Simulation summary

TiSi, (100) film, about 10 Å thick, with Al for the outermost Si by vdW-DF2 => N(E) within ~0.2 eV of EF 0.707 states/eV per atom